Calculated properties

Formula  System  Theory  Remark  Isotropic ²⁷Al hyperfine coupling a [MHz]  Axial ²⁷Al hyperfine coupling b (A∥ = a + 2b) [MHz]
diamond (carbon)  Al-vacancy complex, charge 0, spin 1/2, about Cs symmetry, nucleus: Al with 6 C at 1.98 to 2.06 Å, part of the defect, 2.06 Å from the atom with the most spin  r2SCAN on HSE06 geometries  the isotropic part lacks core polarization  -66.9  1.06